PBEsol run on Al2GaP3 in No. 156, Ge-for-Ga substitution (site 2 of 2), 1 out of 8 (remark: doubtful: the moment doesn't fit the electron count, so bands are partly filled on this k-mesh) finished: total spin magnetic moment of the cell = 0.556 μ_B, maximum site-projected spin moment = 0.068 μ_B